Task: estimate the r2SCAN result for monoclinic Co₈Pt₃ (C2/m).
Answer: shear modulus 85.6 GPa, Young's modulus 227 GPa, Poisson ratio 0.33, density 13.1 g/cm³, hydrostatic bulk modulus 218 GPa and universal anisotropy index 1.6

Q: What does r²SCAN+U give for monoclinic K₃Ca₂MoO₆ (C2/m)?
A: The electron density of states mass is 9.4 m_e, the effective density of conduction states at 300 K is 7.2e+20 per cm³, the distance to the next conduction band of its spin is 0.01 eV, the hole mass is 46 m_e, the hole density of states mass is 21 m_e and the effective density of valence states at 300 K is 2.5e+21 per cm³.

Task: estimate the r²SCAN with spin–orbit coupling result for monoclinic Sr₂CaPbS₄ (P2/m).
Answer: valence spin splitting 0.00 meV, valence spin splitting coefficient α 0.00 eV Å, conduction spin splitting 0.00 meV and conduction spin splitting coefficient α 0.00 eV Å

Q: What does r2SCAN give for Tl2Ra3O6 (I4/mmm)?
A: The states at the Fermi level is 0.075 per eV per atom.

Q: What does r2SCAN give for tetragonal TiPt₅Ga (P4/mmm)?
A: The elastic constant (C11) is 335 GPa, the elastic constant (C12) is 176 GPa, the elastic constant (C13) is 164 GPa, the elastic constant (C33) is 285 GPa, the elastic constant (C44) is 109 GPa and the elastic constant (C66) is 134 GPa.

Task: estimate the r2SCAN result for Mg4AgZn3 (R-3m).
Answer: formation energy -0.10 eV per atom

Task: estimate the r2SCAN result for tetragonal Nb₄VRu (P4/mmm).
Answer: volume 16.5 Å³ per atom

Q: What does r²SCAN+rVV10 give for Y5Sb4P (I4/mmm)?
A: The volume is 28.2 Å³ per atom.

Q: What does r2SCAN give for monoclinic SrCu₂GeS₄ (C2)?
A: The elastic constant (C11) is 79.1 GPa, the elastic constant (C12) is 50.3 GPa, the elastic constant (C13) is 22.4 GPa, the elastic constant (C22) is 118 GPa, the elastic constant (C23) is 22.3 GPa and the elastic constant (C33) is 54.3 GPa.

Q: What does r2SCAN give for tetragonal VCo₉Al₂ (P4/mmm)?
A: The log moment slope with log volume is 1.60 and the hydrostatic bulk modulus is 145 GPa.

Task: estimate the r2SCAN result for Ag4SeF2 (Fdd2).
Answer: nearest neighbours (Ag–F) 2.31 Å and nearest neighbours (Ag–Se) 2.60 Å

Task: estimate the r2SCAN result for monoclinic Zr₆P₂S (C2/m).
Answer: field gradient Vzz (P) -1.82 ×10²¹ V/m², field gradient's asymmetry (P) 0.28, field gradient Vzz (S) -1.89 ×10²¹ V/m², field gradient's asymmetry (S) 0.60, quadrupole coupling size (S) 3.17 MHz and highest NQR line (S) 1.68 MHz